Task: estimate the DFT (r2SCAN) result for Ba2CaSn2N2 in P21/m.
Answer: density 5.09 g/cm³, ΔE vs. competing phases 124 meV atom⁻¹, cohesive energy 3.85 eV/atom and DOS at EF 0.16 per eV per atom

Task: estimate the r2SCAN+DMFT at 600 K with a fixed double counting result for HoTiFe8Co3 in Imm2.
Answer: resistivity change with the assumed scattering rate scaled by 0.1 6 % and electronic thermal conductivity κe in the paramagnetic state at 600 K from DMFT 14.8 W/(m·K)

Q: What does r2SCAN+rVV10 give for AgCuHgSiS4(230) in Pc (remark: perhaps lowered by a distortion)?
A: The specific surface energy is 0.45 J/m².

Q: What does hybrid DFT (HSE06) give for HoInO3 in P63cm (remark: 4f levels left out)?
A: The calculated bandgap is 3.53 eV.